We ran PBE+D3(BJ) on In2GaNAs2 [Imm2] (remark: doubtful: it includes the strain energy of another functional's geometry) and found that its formation energy from the elements is -0.02 eV per atom. We ran rev-vdW-DF2 on Ta2Mo2SeTe7 [P3m1] and found that its formation energy from the elements is -0.34 eV per atom. We ran LDA on MgCdZnO3 [P3m1] (remark: doubtful: it includes the strain energy of another functional's geometry) and found that its formation energy from the elements is -1.93 eV per atom. When 6H-SiC [P63mc] (P63mc configuration 1 prior to optimization) is calculated with PBE, the formation energy from the elements is -0.27 eV per atom. When it is measured, the formation enthalpy is -0.338 eV/atom (6H, 298 K).